At the DFT (LDA) level, CdPbSe2 (space group P4mm) shows a minimum optical phonon frequency ω_min at the Γ point (imaginary modes negative) of -31.63 cm⁻¹.
At the DFT-r2SCAN level, weberite-type Na2MgCrF7 shows a net magnetization of 0.27 μB per atom.
At the DFT-r2SCAN level, zinc-blende CdSe (space group F-43m) (+1.5% shear strain between [001] and [110]) shows a mean nearest-neighbour distance of 2.650 Å, a shortest bond length from Cd to its first coordination sphere of 2.650 Å and a d_max from Cd to its first coordination shell of 2.655 Å.
According to PBE+D3(BJ), Sn3S2Se4 (space group P-3m1, #164) (P-3m1-type order, 17% pairs of dissimilar atoms) has a total-energy difference E − E(ordered P3m1) of 0.266 meV per atom.
According to DFT-PBE, zircon GdVO4 (ε_biax = +2% in the (001) plane, all other strains zero) has a net magnetization of 1.17 μB per atom.
According to MACE-MPA-0 (machine-learned potential), Mn3TeO6 (space group R3, #146) has a bulk modulus of 139 GPa.
According to DFT-r2SCAN, Ge2C (space group Imm2) has a volume per atom of 15.0 Å^3/atom.
According to DFT-PBEsol, FeCoNi (space group P3m1, #156) (+1% strain applied along the [0001] axis) has a mean transverse normal strain of -0.222 %.
According to DFT-PBEsol, Si11C (space group Pm, #6) has a calculated Eg of 0.00 eV.
According to DFT-PBEsol, Ba2ZnWO6 (space group Fm-3m) (-2.4% uniaxial strain along [110]) has an electron band mass of 1.44 m_0.
According to EAM (force field), TiCu2Al (space group P4/mmm, #123) has a bulk modulus of 82 GPa.
At the DFT-PBEsol level, KScSn2O6 (space group Amm2) (on the lattice of KScTi2O6) shows a reciprocal of the direction-averaged inverse hole effective mass of 1.537 m_0.
According to DFT-r2SCAN, BeGeAs2 (space group I-42d, #122) has an electron band mass of 0.32 m_0.
At the GFN1-xTB (tight binding) level, W2MoReS8 (space group P-6m2, #187) (P = 1.5 GPa) (remark: doubtful: it relaxed to a cell whose proportions differ from the given one's by over 8%) shows a DOS near EF (about ±0.4 eV) of 0.243 states/eV per atom.
At the DFT-PBE level, HfZrO4 (space group P-4m2) (-0.5% uniaxial strain along [001]) shows a cell length a of 3.610 Å, a c-axis lattice parameter of 5.220 Å, a mass per unit volume of 8.146 g/cm³, a mean nearest-neighbour distance of 2.079 Å, a shortest bond length from Zr to its first coordination sphere of 2.079 Å and a d_max from Zr to its first coordination shell of 2.079 Å.
At the GFN1-xTB (tight binding) level, Ti6CN5 (space group P2/m, #10) (remark: without LO-TO splitting) shows a maximum zone-center phonon frequency (no LO-TO splitting) of 541 cm⁻¹.